{"compound": "Al4SiO8", "space_group": "C2/m", "system": "neutral Al self-interstitial, 26-atom simulation cell", "method": "PBE+D3(BJ)", "remark": "doubtful: the moment doesn't fit the electron count, so bands are partly filled on this k-mesh", "computed largest eigenvalue gap in the neighborhood of the Fermi level [eV]": 1.647, "computed E_LUMO − E_HOMO [eV]": 0.000, "lab value": "undoped Al4SiO8 (mullite, Pbam): band gap 7.7 eV (single crystal, 2:1-mullite)"}
{"compound": "RbInS2", "space_group": "I-42d", "method": "PBEsol", "cell parameter a [angstrom]": 7.362, "cell length c [angstrom]": 8.753, "volumetric mass density [g/cm³]": 3.702, "⟨dNN⟩ [angstrom]": 2.664, "closest atom–atom distance [angstrom]": 2.466}
{"compound": "ScVBr6", "space_group": "P-31m", "method": "HSE03", "largest on-site spin moment [μ_B]": 1.919}
{"compound": "C11b NbSi2", "system": "Ge dopant on a Si site, substituted fraction x = 1/18", "method": "PBE", "remark": "doubtful: it includes the strain energy of another functional's geometry", "substitution energy [eV]": 0.41}
{"compound": "ZrNbC2", "space_group": "R-3m", "system": "(11-20)-oriented surface, 9.7 Å slab", "method": "PBE", "average DOS within approximately ±0.2 eV of the Fermi level [states/eV per atom]": 0.386}
{"compound": "alpha-GaN", "system": "(10-10)-oriented surface, 8.3 Å slab", "method": "PBE0@PBE", "computed band-gap energy [eV]": 3.57, "lab value": "bulk GaN (2H, P63mc): band gap 3.39 eV (direct)"}
{"compound": "rock-salt NbC", "space_group": "Fm-3m", "system": "(001) surface, 9.0 Å film", "method": "MEAM (force field)", "γ_surf [J/m2]": 2.45, "lab value": "NbC (Fm-3m): mean surface energy 2.35 J/m²"}
{"compound": "Hf3Ta2C5", "space_group": "Immm", "method": "PBEsol+SOC", "remark": "doubtful: it includes the strain energy of another functional's geometry", "formation enthalpy [eV per atom]": -0.89}
{"compound": "rhombohedral LaAlO3", "space_group": "R-3c", "system": "(11-20) surface, 8.0 Å film", "method": "PBEsol", "ionization potential [eV]": 6.23}
{"compound": "LaYCl6", "space_group": "P-6", "method": "PBEsol", "computed band-gap energy [eV]": 4.02}
{"compound": "V2NbTe6", "space_group": "C2/m", "system": "neutral vanadium self-interstitial, 27-atom simulation cell", "method": "PBEsol", "largest displacement magnitude among host-lattice atoms [angstrom]": 0.133}
{"compound": "MnFe", "space_group": "Pm-3m", "system": "Zn dopant on a Mn site, 6.25% Zn-doped", "method": "LDA", "remark": "doubtful: the average over energy may be far from the value at the Fermi level itself, and can even change the other way", "average DOS within approximately ±0.4 eV of the Fermi level [states/eV per atom]": 1.476}
{"compound": "HgP4", "space_group": "P21/c", "system": "(010)-oriented surface, 10.4 Å slab", "method": "PBEsol", "ionization potential [eV]": 4.95}
{"compound": "Fe2CoNi", "space_group": "Pmmm", "method": "SevenNet-l3i5 (machine-learned potential)", "formation enthalpy [eV per atom]": -0.08}
{"compound": "WSSe", "space_group": "R3m", "system": "atomically thin sheet, thickness 1 layer", "method": "HSE06@PBE", "remark": "doubtful", "ionization potential [eV]": 5.20}
{"compound": "ordered Mg0.75Zn0.25O", "space_group": "P3m1", "system": "(11-20)-oriented surface, 4.9 Å slab", "method": "WC", "ionization potential [eV]": 5.16}
{"compound": "TaVN2", "space_group": "P-6m2", "system": "(11-20)-oriented surface, 7.2 Å slab", "method": "PBEsol", "electron work function [eV]": 4.00}
{"compound": "CdZnSeTe", "space_group": "Pmm2", "method": "HSE06", "computed largest eigenvalue gap in the neighborhood of the Fermi level [eV]": 1.413, "computed E_LUMO − E_HOMO [eV]": 1.413}
{"compound": "B1 NaCl", "system": "neutral Li interstitial defect, 32-atom supercell, Na-rich conditions", "method": "MACE-MPA-0 (machine-learned potential)", "formation enthalpy [eV]": -0.21}
{"compound": "Rb2S3", "space_group": "Cmc21", "system": "(100)-oriented surface, 3.8 Å slab", "method": "PBE+D3(BJ)", "computed Eg^dir [eV]": 1.714}
{"compound": "TaNbN2", "space_group": "Imm2", "system": "(100) surface, 4.4 Å film", "method": "PBEsol", "electron work function [eV]": 4.06}
{"compound": "Hf4AgZnAl6", "space_group": "C2/m", "method": "PBEsol", "mean atomic volume [Å³/atom]": 16.9}
{"compound": "LiCl", "space_group": "Immm", "system": "neutral Cl vacancy, under +1.5% of biaxial strain in the (110) plane, 54-atom cell, Cl-rich", "method": "WC", "formation enthalpy [eV]": 4.93}
{"compound": "Rh", "system": "(111)-oriented film, slab thickness of about 9 Å", "method": "PBE", "computed band-gap energy [eV]": 0.00}